{"formula": "Ta2N", "sg": "P-31m", "case": "F_i migration", "xc": "RPBE on rescaled r²SCAN geometries", "remark": "not checked against measurements; reaching this path from the most stable site may cost more", "migration energy for three-dimensional diffusion excluding zero-point energy [eV]": 1.11, "activation energy for three-dimensional migration including r2SCAN zero-point energy [eV]": 1.09}
{"formula": "Cu", "sg": "Fm-3m", "case": "I_i migration, stable configuration: substitutional I on the Cu sublattice plus the ejected Cu atom", "xc": "PBEsol on rescaled r²SCAN geometries", "remark": "not checked against measurements; the small cell strains the interstitial, raising its energy; the small cell strains the saddle, raising its energy", "migration energy for three-dimensional diffusion excluding zero-point energy [eV]": 1.05, "activation energy for three-dimensional migration including r2SCAN zero-point energy [eV]": 1.05}